[r²SCAN+rVV10] copper indium oxide (01-12) on titanium dioxide (110) (P42/mnm): work per unit area to separate the interface into two free surfaces = 0.559 J/m2, shortest interatomic distance across the interface = 2.26 angstrom, interface dipole potential step ΔV = -0.271 eV
[r²SCAN+rVV10] palladium(111) on Cu3Sn(100): work per unit area to separate the interface into two free surfaces = 3.77 J/m2, shortest interatomic distance across the interface = 2.60 angstrom, ΔΦ (Pd relative to Cu3Sn) = 0.611 eV
[r²SCAN+rVV10] sodium yttrium sulfide (0001) on aluminum arsenide (111)A, coincidence cell 3: work per unit area to separate the interface into two free surfaces = 0.832 J/m2, shortest interatomic distance across the interface = 2.52 angstrom, interface dipole potential step ΔV = -3.35 eV
[r²SCAN+rVV10] rhenium(10-10) on titanium dioxide (101) (P42/mnm) (remark: this method failed a lab check: work of separation): work per unit area to separate the interface into two free surfaces = 2.50 J/m2